First-principles data

[r2SCAN+rVV10] Fm3̄m ScB₁₂(111)/Fm3̄m Au(111) junction: ideal work of separation (W_sep) = 2.81 J/m2, minimum atom–atom distance between film and substrate = 2.17 Å, contact potential Vc = -0.04 eV
[r2SCAN with HSE06 band edges] TaPd₂ on 3C-SiC(001) (remark: this method failed its lab check): n-type Schottky barrier = 0.71 eV, p-type Schottky barrier = 1.52 eV
[r2SCAN+rVV10 with HSE06 band edges] P-62m CaAgP(0001) on P63mc InN(0001)A: VBO (CaAgP relative to InN) = 1.38 eV, CBO (CaAgP relative to InN) = 0.83 eV
[DFT-r2SCAN] amorphous SiO2/largely crystalline HfO2 with an oxide layer of 50% Nb and 50% W (remark: a learned potential made the glass): ΔVT = -0.251 V, additional thickness = 3.891 Å, formation energy per cation from the crystalline oxide = 0.114 eV